First-principles data

When gaseous Ru(allyl)Br(CO)2⁻ (doublet, anion of: (allyl)bromodicarbonylruthenium) is calculated with ωB97X-D3(BJ), the net Hirshfeld charge on the Ru atom is 0.23 e, the Hirshfeld charge on the C3H5 (allyl) ligand is -0.35 e, the net Hirshfeld charge on the Br atom is -0.47 e, the least positive Hirshfeld partial charge among the CO ligands is -0.24 e, the maximum Hirshfeld ligand charge q$_{max}$(CO) is -0.19 e and the Hirshfeld spin density on Ru is 0.71. When gaseous RuS2⁺ (doublet, rearranged, cation of: ruthenium disulfide) is calculated with ωB97X-D3(BJ), the net Hirshfeld charge on the Ru atom is 0.66 e, the partial charge per S atom (Hirshfeld) is 0.17 e, the Hirshfeld spin density on Ru is 1.91 and the Hirshfeld spin on each S is -0.45. When gaseous RuF3Cl⁻ (quartet, anion of: chlorotrifluororuthenium) is calculated with ωB97X-D3(BJ), the net Hirshfeld charge on the Ru atom is 0.48 e, the least positive Hirshfeld charge at a single F center is -0.37 e, the Hirshfeld charge of the most positive fluorine atom is -0.36 e, the net Hirshfeld charge on the Cl atom is -0.39 e, the Hirshfeld spin density on Ru is 2.48 and the minimum stockholder (Hirshfeld) spin population at an individual F atom is 0.13. We ran ωB97X-D3(BJ) on gaseous Ru(tBu-dad)⁻ (doublet, anion of: (1,4-di-tert-butyl-1,4-diazabutadiene)ruthenium) and found that its net Hirshfeld charge on the Ru atom is -0.05 e, its Hirshfeld charge on the 1,4-di-tert-butyl-1,4-diazabutadiene ligand is -0.96 e, its Hirshfeld spin density on Ru is 0.82 and its Hirshfeld spin population on the 1,4-di-tert-butyl-1,4-diazabutadiene ligand is 0.18. When gaseous RuCl2(CO)2 (name: dicarbonyldichlororuthenium) is calculated with ωB97X-D3(BJ), the net Hirshfeld charge on the Ru atom is 0.48 e, the partial charge per Cl atom (Hirshfeld) is -0.28 e and the Hirshfeld charge per carbonyl ligand is 0.04 e. We ran ωB97X-D3(BJ) on gaseous RuI(CO)2 (name: dicarbonyliodoruthenium) and found that its net Hirshfeld charge on the Ru atom is 0.35 e, its net Hirshfeld charge on the I atom is -0.27 e, its least positive Hirshfeld partial charge among the CO ligands is -0.05 e, its maximum Hirshfeld ligand charge q$_{max}$(CO) is -0.03 e, its Hirshfeld spin density on Ru is 0.99 and its Hirshfeld spin density on I is 0.01. We ran ωB97X-D3(BJ) on gaseous Ru(Me-amd)2 (name: bis(N,N'-dimethylacetamidinato)ruthenium) and found that its net Hirshfeld charge on the Ru atom is 0.33 e, its Hirshfeld charge on each N,N'-dimethylacetamidinato ligand is -0.16 e, its Hirshfeld spin density on Ru is 1.75 and its Hirshfeld spin population on each N,N'-dimethylacetamidinato ligand is 0.13. When gaseous RuI(CO)3⁻ (singlet, anion of: tricarbonyliodoruthenium) is calculated with ωB97X-D3(BJ), the net Hirshfeld charge on the Ru atom is 0.05 e, the net Hirshfeld charge on the I atom is -0.43 e, the least positive Hirshfeld partial charge among the CO ligands is -0.23 e and the maximum Hirshfeld ligand charge q$_{max}$(CO) is -0.20 e. When gaseous RuH(PF3)2 (name: hydridobis(trifluorophosphine)ruthenium) is calculated with ωB97X-D3(BJ), the net Hirshfeld charge on the Ru atom is 0.17 e, the net Hirshfeld charge on the H atom is -0.07 e, the Hirshfeld charge on each trifluorophosphine ligand is -0.05 e, the Hirshfeld spin density on Ru is 0.72, the Hirshfeld spin density on H is 0.00 and the Hirshfeld spin population on each trifluorophosphine ligand is 0.14. We ran ωB97X-D3(BJ) on gaseous RuBr2⁺ (quartet, cation of: ruthenium dibromide) (remark: a ground state's spin is unsure) and found that its net Hirshfeld charge on the Ru atom is 0.73 e, its partial charge per Br atom (Hirshfeld) is 0.13 e, its Hirshfeld spin density on Ru is 2.44 and its Hirshfeld spin on each Br is 0.28. We ran ωB97X-D3(BJ) on gaseous Ru(CO)3(PF3)⁻ (doublet, anion of: tricarbonyl(trifluorophosphine)ruthenium) and found that its net Hirshfeld charge on the Ru atom is 0.01 e, its Hirshfeld charge per carbonyl ligand is -0.24 e, its Hirshfeld charge of the trifluorophosphine ligand is -0.27 e, its Hirshfeld spin density on Ru is 0.39, its minimum stockholder (Hirshfeld) spin population summed over C and O of one carbonyl ligand is 0.06 and its maximum net Hirshfeld spin population (α − β) on one metal-bound CO is 0.23. We ran ωB97X-D3(BJ) on gaseous RuCl3(OH)⁻ (quartet, anion of: trichloro(hydroxo)ruthenium) and found that its net Hirshfeld charge on the Ru atom is 0.40 e, its least positive Hirshfeld charge at a single Cl center is -0.38 e, its Hirshfeld charge of the most positive chlorine atom is -0.35 e, its Hirshfeld charge on the hydroxyl group is -0.29 e, its Hirshfeld spin density on Ru is 2.43 and its minimum stockholder (Hirshfeld) spin population at an individual Cl atom is 0.09. We ran ωB97X-D3(BJ) on gaseous Ru(NH2)3⁻ (singlet, anion of: triamidoruthenium) and found that its net Hirshfeld charge on the Ru atom is -0.01 e and its sum of Hirshfeld atomic charges within each amido ligand is -0.33 e. We ran ωB97X-D3(BJ) on gaseous RuCpCl(CO)⁺ (doublet, cation of: carbonylchloro(cyclopentadienyl)ruthenium) and found that its net Hirshfeld charge on the Ru atom is 0.47 e, its q$_{Hirshfeld}$(Cp) is 0.46 e, its net Hirshfeld charge on the Cl atom is -0.11 e, its Hirshfeld charge of the carbonyl ligand is 0.18 e, its Hirshfeld spin density on Ru is 0.71 and its Hirshfeld spin population on the Cp ligand is 0.03. We ran ωB97X-D3(BJ) on gaseous Ru(dmae)2⁺ (doublet, cation of: bis(2-dimethylaminoethoxo)ruthenium) (remark: a ground state's spin is unsure) and found that its net Hirshfeld charge on the Ru atom is 0.57 e, its Hirshfeld charge on each 2-dimethylaminoethoxo ligand is 0.22 e, its Hirshfeld spin density on Ru is 0.86 and its Hirshfeld spin population on each 2-dimethylaminoethoxo ligand is 0.07. We ran ωB97X-D3(BJ) on gaseous RuHCl3 (name: trichlorohydridoruthenium) (remark: a ground state's spin is unsure) and found that its net Hirshfeld charge on the Ru atom is 0.43 e, its net Hirshfeld charge on the H atom is -0.03 e and its partial charge per Cl atom (Hirshfeld) is -0.14 e. We ran ωB97X-D3(BJ) on gaseous Ru(PMe3) (name: (trimethylphosphine)ruthenium) and found that its net Hirshfeld charge on the Ru atom is -0.09 e, its Hirshfeld charge on the trimethylphosphine ligand is 0.09 e, its Hirshfeld spin density on Ru is 2.01 and its PMe3 Hirshfeld spin population is -0.01. When gaseous RuClBr3⁻ (quartet, anion of: tribromochlororuthenium) is calculated with ωB97X-D3(BJ) (remark: a ground state's spin is unsure), the net Hirshfeld charge on the Ru atom is 0.32 e, the net Hirshfeld charge on the Cl atom is -0.33 e, the partial charge per Br atom (Hirshfeld) is -0.33 e, the Hirshfeld spin density on Ru is 2.44, the Hirshfeld spin density on Cl is 0.15 and the Hirshfeld spin on each Br is 0.14. We ran ωB97X-D3(BJ) on gaseous RuF(OH) (name: fluoro(hydroxo)ruthenium) and found that its net Hirshfeld charge on the Ru atom is 0.61 e, its net Hirshfeld charge on the F atom is -0.35 e, its Hirshfeld charge on the hydroxyl group is -0.26 e, its Hirshfeld spin density on Ru is 3.53, its Hirshfeld spin density on F is 0.19 and its Hirshfeld spin population of the OH ligand is 0.28. When gaseous Ru(CO)4(thf)⁺ (doublet, cation of: tetracarbonyl(tetrahydrofuran)ruthenium) is calculated with ωB97X-D3(BJ), the net Hirshfeld charge on the Ru atom is 0.33 e, the least positive Hirshfeld partial charge among the CO ligands is 0.07 e, the maximum Hirshfeld ligand charge q$_{max}$(CO) is 0.11 e, the Hirshfeld charge on the tetrahydrofuran ligand is 0.31 e, the Hirshfeld spin density on Ru is 0.68 and the minimum stockholder (Hirshfeld) spin population summed over C and O of one carbonyl ligand is 0.06. We ran ωB97X-D3(BJ) on gaseous Ru(allyl)Br(CO)2 (name: (allyl)bromodicarbonylruthenium) and found that its net Hirshfeld charge on the Ru atom is 0.37 e, its Hirshfeld charge on the C3H5 (allyl) ligand is -0.02 e, its net Hirshfeld charge on the Br atom is -0.34 e, its least positive Hirshfeld partial charge among the CO ligands is -0.02 e and its maximum Hirshfeld ligand charge q$_{max}$(CO) is 0.01 e. We ran ωB97X-D3(BJ) on gaseous RuCp(dmpd)⁻ (doublet, rearranged, anion of: (cyclopentadienyl)(2,4-dimethylpentadienyl)ruthenium) (remark: the ion is at best metastable) and found that its net Hirshfeld charge on the Ru atom is 0.26 e and its Hirshfeld spin density on Ru is 0.70. When gaseous RuHCl2⁻ (triplet, anion of: dichlorohydridoruthenium) is calculated with ωB97X-D3(BJ), the net Hirshfeld charge on the Ru atom is 0.07 e, the net Hirshfeld charge on the H atom is -0.13 e, the partial charge per Cl atom (Hirshfeld) is -0.47 e, the Hirshfeld spin density on Ru is 1.85, the Hirshfeld spin density on H is -0.02 and the Hirshfeld spin on each Cl is 0.09. When gaseous RuMeCl2⁻ (triplet, anion of: dichloro(methyl)ruthenium) is calculated with ωB97X-D3(BJ), the net Hirshfeld charge on the Ru atom is 0.17 e, the methyl ligand Hirshfeld charge q(Me) is -0.27 e, the least positive Hirshfeld charge at a single Cl center is -0.46 e, the Hirshfeld charge of the most positive chlorine atom is -0.45 e, the Hirshfeld spin density on Ru is 1.84 and the Hirshfeld spin population ρ$_{s}$(CH₃) is 0.00. When gaseous RuCpCl⁻ (doublet, anion of: chloro(cyclopentadienyl)ruthenium) is calculated with ωB97X-D3(BJ) (remark: a ground state's spin is unsure), the net Hirshfeld charge on the Ru atom is 0.10 e, the q$_{Hirshfeld}$(Cp) is -0.60 e, the net Hirshfeld charge on the Cl atom is -0.50 e, the Hirshfeld spin density on Ru is 0.80, the Hirshfeld spin population on the Cp ligand is 0.13 and the Hirshfeld spin density on Cl is 0.07. We ran ωB97X-D3(BJ) on gaseous Ru(EtCp)Et (name: ethyl(ethylcyclopentadienyl)ruthenium) and found that its net Hirshfeld charge on the Ru atom is 0.29 e, its EtCp ligand charge (Hirshfeld) is -0.14 e and its ethyl group Hirshfeld charge q(Et) is -0.15 e.